Simulation summary

Zr3Cu2Al4 (C2/m) was studied in r2SCAN meta-GGA, where its permittivity at 633 nm (ε1) equals 3.2 and its permittivity at 633 nm (ε2) equals 17. Within r2SCAN+rVV10, tetragonal intermetallic MgZrBi2 (P4/mmm) is found to have a permittivity at 633 nm (ε1) of 0.01 and a permittivity at 633 nm (ε2) of 18.